[rVV10] triclinic MoW3Te8 (space group No. 2): density of states within about 0.4 eV of the Fermi level = 0.309 states/eV per atom, energy relative to the Pm order = -0.206 meV/atom
[rVV10] monoclinic carbon tetraiodide (space group No. 15), at 8 GPa: volume = 27.3 Å³ per atom
[DFT (PBEsol)] Ba6Sr5CaMg4 (space group C2/m), +2% biaxial strain in the (010) plane: density of states within about 0.4 eV of the Fermi level = 1.314 states/eV per atom, mean in-plane stress, positive in tension = 0.275 GPa
[MACE-MPA-0 (machine-learned potential)] Sr3Sc2O6 (space group I4/mmm): formation energy = -3.24 eV per atom
[SevenNet-0 (machine-learned potential)] trigonal K2SrPbGe2O7 (space group No. 143): formation energy = -1.85 eV per atom
[DFT (PBEsol)] Ni5Pt3 (space group I-4m2): volume = 12.3 Å³ per atom
[MACE-MPA-0 (machine-learned potential)] rhombohedral YRu12B6 (space group No. 166): elastic constant C44 = 98.86 GPa, Poisson's ratio (Hill average) = 0.342, longitudinal speed of sound in a polycrystal = 6.133 km/s, transverse speed of sound in a polycrystal = 3.007 km/s, elastic Debye temperature = 432.4 K
[DFT-LDA] trigonal GeTeSe (space group No. 164): density of states within about 0.4 eV of the Fermi level = 0.541 states/eV per atom
[PET-OMat-S (machine-learned potential)] rhombohedral Ge7Si2C (space group No. 160): elastic constant C44 = 43.54 GPa, Poisson's ratio (Hill average) = 0.245, Vickers hardness (empirical estimate) = 6.511 GPa, longitudinal speed of sound in a polycrystal = 5.242 km/s, transverse speed of sound in a polycrystal = 3.046 km/s, elastic Debye temperature = 367.1 K
[r2SCAN meta-GGA] cubic LiCu3ZrTe4 (space group No. 215): hole mass (harmonic mean over directions) = 0.474 m_e, median energy of the optical transitions = 4.172 eV
[MACE-MPA-0 (machine-learned potential)] orthorhombic Fe2PtNi9 (space group No. 65) (remark: without LO-TO splitting): highest zone-center phonon frequency = 255 cm⁻¹
[DD-r²SCANH] hexagonal phosphorus trifluoride (space group No. 173), at 1 GPa: calculated smallest direct gap = 10.64 eV
[r2SCAN meta-GGA] trigonal PdAu3Sb6 (space group No. 156): volume = 24.5 Å³ per atom
[r2SCAN meta-GGA] Pd5PbP (space group P4/mmm): volume = 16.2 Å³ per atom
[PET-MAD-S 1.6 (machine-learned potential)] orthorhombic CaLaLiSSe2 (space group No. 63): bulk modulus = 47 GPa
[PET-OMAD-S+D3(BJ) (machine-learned potential)] Mg2Cd3SeSTe3 (space group C2221): volume = 29.4 Å³ per atom